Crystal, Space group, System, Theory, Remark, Result
HfZrO4, Pc, "Al on Zr's site next to N on O's site, polar orthorhombic phase, Hf and Zr in alternate (001) planes, charge -1, spin 1/2, on the O site with 1 Hf and 2 Zr at a mean 2.11 Å, about C1 symmetry, nucleus: O with 2 Hf at 2.05 to 2.12 Å and 1 Zr at 2.16 Å, 2.88 Å from the atom with the most spin", r²SCAN on HSE06 geometries, -, ¹⁷O quadrupole coupling constant 1.72 MHz; net spin within the atom's Voronoi cell 0.020 electrons
the aqueous cleavage of the Si-H bond of Si(SiH3)3-H (a cluster model of silicon) by HF, -, "no further explicit waters, etchant at 1 mol/L, direct path with no adduct", ωB97M-V/C-PCM//B3LYP-D4, this method missed its lab check, "overall free-energy barrier ΔG‡ (25 °C, largest climb from the reactants or any earlier minimum) 179.3 kJ/mol; base-10 logarithm of the per-bond Eyring rate in s⁻¹ at 25 °C and an etchant concentration of 1 mol L⁻¹ -18.6"
polar orthorhombic HfO2, "Pca21, no. 29", "Ti dopant on a Hf site neighboring a Si dopant on a Hf site, charge +1, spin 1/2, about C1 symmetry, nucleus: O with 1 Si at 1.86 Å and 2 Hf at 2.08 to 2.21 Å, 2.27 Å from the atom with the most spin", r²SCAN on HSE06 geometries, "a lower, rearranged state exists; the electron may be partly the host's own", ¹⁷O quadrupole coupling constant -2.88 MHz; net spin within the atom's Voronoi cell 0.237 electrons
(2×1)-reconstructed Si(100) surface with each dimer capped by one NH2 and one H and all NH2 on the same side of the row, -, "band of the Si-N stretch of NH bonded to Mo and Si (mixed with the Mo-N stretch of NH bonded to Mo and Si; the lower in wavenumber of 2 such; one mode per cell) at the reacting site after the step N-H* + MoO2Cl2 → N-MoO2Cl* + HCl, computational cell 1.2 nm² in area", DFT-PBEsol, the product may have lower forms, average interatomic distance in the bonds that stretch 1.779 Å
"intermediate 1 in the cleavage of the Si-Si bond of SiH2(SiH3)-SiH3, a cluster model of silicon, by OH⁻ in water", -, "2 further explicit waters, etchant at 1 mol/L, associative path; at this point: adduct", ωB97M-V/SMD//B3LYP-D4, -, Wiberg bond index (WBI) for the Si-Si bond to the departing group 0.96; IAO charge on the central Si atom 0.41 e; IAO charge q(Si) of the leaving atom 0.33 e; new-bond Si–O Wiberg index 0.36
gaseous Mn(CO)2(PH3), -, name: dicarbonyl(phosphine)manganese, ωB97M-V//ωB97X-D3(BJ), not checked against measurements; spin-contaminated, adiabatic electron affinity 0.74 eV
amorphous In-Ga-Zn-O (In:Ga:Zn = 5:1:3), -, "O atom (neighbours Zn at 1.92 Å (which has 4 O), Zn at 2.06 Å (4 O), In at 2.13 Å (5 O), In at 2.37 Å (6 O); 2.03 Å from the defect) at an O vacancy (charge +2; the missing O was bonded to 1 In and 3 Zn; nearest metals Zn at 2.2 Å, In at 2.2 Å, Zn at 2.3 Å, Zn at 2.3 Å and In at 2.8 Å)", LAK on r²SCAN geometries, such values missed their lab check; a learned potential made the glass, ¹⁷O quadrupole coupling C_Q (eQV_zz/h) 2.04 MHz; quadrupolar asymmetry 0.22
NH2(ads) on Ir(100), -, slab area 1.19 × 10⁻¹⁴ cm² per cell, rev-vdW-DF2, -, "E_f per adsorbate at 0.8 nm⁻² (average, referenced to NH3(g) and H2(g)) -1.09 eV; E_f per adsorbate at 3.4 nm⁻² (average, referenced to NH3(g) and H2(g)) -1.04 eV; E_f per adsorbate at 5.0 nm⁻² (average, referenced to NH3(g) and H2(g)) -0.96 eV; E_f per adsorbate at 6.7 nm⁻² (average, referenced to NH3(g) and H2(g)) -0.89 eV; E_f per adsorbate at 7.6 nm⁻² (average, referenced to NH3(g) and H2(g)) -0.76 eV; E_f per adsorbate at 8.4 nm⁻² (average, referenced to NH3(g) and H2(g)) -0.64 eV"
"GaN(10-10) with each uppermost Ga singly capped by F and each uppermost N by H, at 4.1 adsorbed HF per nm²", -, "periodic surface cell, 0.99 nm² in area", r²SCAN+rVV10, "a rebuilt layer, which a real surface needn't reach; from a provisional projection", "initial mean ICOHP of intact Ga–N backbonds, surface Ga later bonded to 1 added F -5.58 eV; post-modification mean ICOHP of surviving back bonds to N at surface Ga bonded to 1 added F -5.06 eV"
bare Si0.5Ge0.5(100) in the p(2×2) buckled-dimer reconstruction, -, "Cl atom (bonded to Hf, and to Si of the surface; one of 2 alike) of intact adsorbed HfCl4, coverage = 0.82/nm2", HSE06 ΔSCF on r²SCAN+rVV10 geometries, "its lab check passed, but had no case like this; one random arrangement of the alloy", "EB(Cl 2p3/2) (adsorbate-free surface E_vac = 0, calibrated to one experimental line) 204.69 eV"
Rh(C2H4)2(acac) adsorbate on Rh(211) in the presence of 7.9 pre-adsorbed NH per nm², -, "1.78 nm² cell, acac: acetylacetonate", optB88-vdW//rev-vdW-DF2, the same calculation in rev-vdW-DF2 missed its lab check on clean surfaces, chemisorption or physisorption energy (negative if bound) -1.45 eV
V_N defect in the interface region of Al2O3 on Al0.25Ga0.75N(0001), -, "Al2O3/Al0.25Ga0.75N interface 1, gallium-polar (0001) orientation of the Al0.25Ga0.75N, 1.5 Å into the Al0.25Ga0.75N", DFT-HSE06, one site in one model; the defect moves or rebonds away from this site; a lower state of another sort isn't counted; this method missed its lab check, +3/+1 trap level above the Al0.25Ga0.75N valence band edge 1.62 eV
amorphous ZnSnO3, -, "reaction Zn-O + H2O → Zn-OH + H-O of one molecule with one Zn-O bond, at one 2 Å bond picked for a low transition state, with the attacked Zn bonded to 4 O, and the leaving O to 2 Zn and 1 Sn at angles of 97° and 125° to the bond, in the product", r²SCAN+rVV10, a learned potential made the glass; other bonds change too, "Zn–O distance (attacked atom to leaving atom) 2.92 Å; distance between the attacked Zn and the O of the molecule 1.92 Å; O–H distance (O from the molecule, H the transferred atom) 1.39 Å; r(leaving O···transferred H) 1.06 Å"
perovskite (SrZrO3)_8 cell with Zr occupying 1 of the Sr positions and 1 more left vacant, -, "most stable arrangement identified, unstressed, Pmm2 (No. 25)", HSE06 on r²SCAN+rVV10 geometries, not checked against measurements, calculated band gap 5.2 eV
Si-N bond breaking in silicon nitride (modeled by the cluster Si(NH2)2(OH)-N(SiH3)2) by an aqueous etchant of HF plus HCl, -, associative route in 1 M pre-associated etchant with 3 extra explicit solvent waters, r²SCAN-D4/SMD//B3LYP-D4, this method missed its lab check, "relative Gibbs energy of intermediate 4 (adduct, 25 °C, separated reactants taken as zero) -74.2 kJ/mol; relative Gibbs energy of TS5 (H transfer, 25 °C, separated reactants = 0) -48.7 kJ/mol; Gibbs free energy at 25 °C of adduct intermediate Int5 referenced to the infinitely separated reactants -97.5 kJ/mol; ΔG(TS6, Si–N cleavage) vs. separated reactants at 25 °C -81.8 kJ/mol; free energy of the product complex with respect to the isolated reactants at 25 °C -138.9 kJ/mol"
unmodified titanium (0001), -, "ordered monolayer of the amine C6H7N (R-NH2 → RNH2*, R = phenyl), molecules packed at 3.85 per nm², 2 to a cell", rev-vdW-DF2, not checked against measurements; r2SCAN+rVV10's magnetism here may be an artefact, work function of the surface without the monolayer 4.58 eV
the reaction AlH(CH3)2* → AlH(CH3)* + CH3* on Al-terminated Al3Ti(110) precovered with 17.1 Al per nm², -, 1.4 nm² cell, optB88-vdW//rev-vdW-DF2, "the same calculation in rev-vdW-DF2 missed its lab check on clean surfaces' barriers; the barrier may be too high, as the path starts above the reactants' lowest state", activation energy from the adsorbed reactant 0.47 eV; ETS − E(separately adsorbed products) 0.23 eV; transition-state energy relative to the gas-phase reactant -0.77 eV
short-circuited Ru(0001)/HfO2(111)/Ru(0001) capacitor with a polar Pca2_1 film, -, "6 cation planes thick, hcp Ru strained to fit the film, abrupt single-domain model, polarization counted from cubic fluorite, with 1/2 O removed for each outermost cation at its top interface, at the bottom electrode", PBEsol on r²SCAN+rVV10 geometries, the same calculation in r2SCAN+rVV10 missed its lab check; includes any change in the interface's bonding, change in the interfacial barrier EC − EF on ferroelectric switching (P away from minus toward the electrode) -0.28 eV
CH2CHNH2(ads) → CHCHNH2(ads) + H(ads) on Al-terminated NiAl(100), -, -, harmonic transition-state theory on RPBE//rev-vdW-DF2, -, "log10 of the forward rate coefficient in s⁻¹ at 200 °C -0.5; log10 of the forward rate coefficient in s⁻¹ at 300 °C 1.9; log10 of the forward rate coefficient in s⁻¹ at 400 °C 3.6; log10 of the reverse rate constant in s⁻¹ at 300 °C, per site at unit coverages -0.3; log10 of the fraction of gas-phase collisions with the surface that lead to reaction at 300 °C -1.8"
amorphous In-Ga-Zn-O (In:Ga:Zn = 2:1:2), -, "O atom (bonded to 1 In, 1 Ga and 1 Zn; 3.01 Å from the defect) at interstitial H (charge +1; as a hydroxyl; nearest metals In at 2.6 Å, In at 2.7 Å, Ga at 2.7 Å, In at 2.8 Å and In at 3.0 Å)", LAK on r²SCAN geometries, "such values missed their lab check; a learned potential made the glass; the sign means little, as η is near 1", ¹⁷O quadrupole coupling C_Q (eQV_zz/h) -2.79 MHz
α-cristobalite SiO2(101) with 4.9 single silanols per nm², -, "band of the Si-O stretch of OH bonded to Si (mixed with the motion of the slab's own bonds; 4 modes per cell) at the reacting site after the step O-H* + SiMe3Cl → O-SiMe2Cl* + CH4, 1.6 nm² cell", rev-vdW-DF2, not checked against measurements; the product may have lower forms, per-cell infrared absorption intensity for light polarized normal to the surface 58 km/mol
"InGaZnO4:Sb (R3m, 25% substitution on the Zn site, [Sb] = 3.1×10²¹ cm⁻³)", -, "crystal whose Ga and Zn sit in distinct layers, charge-neutral dopants in a periodic supercell, lattice of the undoped host from r2SCAN, local symmetry 1, spin-orbit omitted", HSE06 on r²SCAN geometries, not checked against measurements, calculated energy gap of the pure host crystal 2.996 eV
In-Ga-O in the amorphous phase (In:Ga at. ratio 1:1), -, "O atom (bonded to 1 In and 2 Ga at 1.83 to 2.11 Å), pristine, quenched model 6", DFT-r2SCAN, such values missed their lab check; a learned potential made the glass, ¹⁷O quadrupole coupling C_Q (eQV_zz/h) 5.38 MHz; quadrupolar asymmetry 0.11
Co(0001) (clean surface), -, "C atom (bonded to 2 H, C and S) of intact adsorbed BuSH, coverage = 1.19/nm2", PBEsol ΔSCF on r²SCAN+rVV10 geometries, "its lab check passed, but had no case like this; at best metastable, as a reacted form is lower", C 1s core-level binding energy relative to EF (calibrated against one experimental peak) 285.01 eV
"Dy-substituted AlN in the layered hexagonal phase, kept flat, with Dy at 25% cation-site occupancy", -, "cell and ions relaxed to zero stress, single Al36Dy12N48 SQS cell", DFT (LDA), not checked against measurements, cell parameter a 3.436 Å; lattice parameter c 4.424 Å
an extra Co atom in amorphous TiSi2O6, -, "charge +2, mean over cells' lowest sites", DFT-r2SCAN, this method missed its lab check; a learned potential made the glass, "d_min(Co–X), X = any neighbouring atom 1.90 Å"
O_i point defect near the interface of a-HfO2 on a-SiO2, -, "site in a-HfO2 at 3.4 Å from interface no. 2, bound to 2 O in the +2 state and to 4 Hf in the -2 state", DFT-r2SCAN, one site in one model; includes a wider rearrangement of the stack; the defect moves or rebonds away from this site; the same calculation in HSE06 missed its lab check, effective correlation energy U_eff at charge state -1 -0.78 eV
C-type Y2O3, -, "Y-site vacancy, Y site with O coordination number 6 and average bond distance 2.28 Å, supercell moment 1 μB for charge -2, 0 μB for charge -3", DD-r²SCAN, one charge is never the lowest (negative U); such values missed their lab check, "Eem for electron capture at q = -2 (vertical, if radiative) 3.00 eV; Franck-Condon photoionization energy for electron release from charge -3 5.75 eV"
Ge, -, "S on a lattice site neighboring Ga on a lattice site, at the measured lattice, charge 0, spin 1/2, about C3v symmetry, nucleus: Ge with 4 Ge at 2.45 to 2.46 Å, 3.94 Å from the atom with the most spin, mean of 6 alike", PBEsol on HSE06 geometries, "the cell is far too small for this state; sensitive to the k-mesh; rough, as it's sensitive to the k-mesh; the isotropic part lacks core polarization", isotropic ⁷³Ge hyperfine constant -17.4 MHz; b(⁷³Ge) (hyperfine tensor with A∥ = a + 2b) -0.36 MHz
"Hf0.5Zr0.5O2:(Al,V) in the polar Pca2₁ phase, on 9.38% and 9.38% of cation sites respectively", -, "unstressed, one Hf13Zr13Al3V3O64 special quasi-random structure, single-domain, long axis labelled 1, positive 3 along the polarization relative to the fluorite parent phase", r²SCAN+rVV10, -, clamped-ion elastic constant C33 446 GPa
"amorphous Al2O3 with OH (rearranged, 1.8 HF adsorbed per nm²)", -, "removal of one surface atom as H2O(g), periodic surface cell, 1.11 nm² in area", rev-vdW-DF2//r²SCAN+rVV10, "not checked against measurements; a rebuilt layer, which a real surface needn't reach; an upper bound; one patch of a glass that a learned potential made", "E_removal (easiest site found, any ligands from the surface) 1.04 eV"
a-InGaZnO4 terminated by OH at an areal density of 6.9 nm⁻², -, "band of the rock of CH2 bonded to C and N (mixed with the rock of CH3 bonded to C; the lower in wavenumber of 2 such; 2 modes per cell) at the reacting site before the step O-SiH2(NEt2)* + H2O → O-SiH2(OH)* + HNEt2 (earlier: SiH2(NEt2)2 binds at O-H and loses NEt2 as HNEt2), computational cell 1.2 nm² in area", r²SCAN+rVV10, "such values missed their lab check in r2SCAN+rVV10; one small patch, and a learned potential made the glass", harmonic freq. (intensity-weighted avg.) 805 cm⁻¹; harmonic wavenumber with deuterium substituted for hydrogen 598 cm⁻¹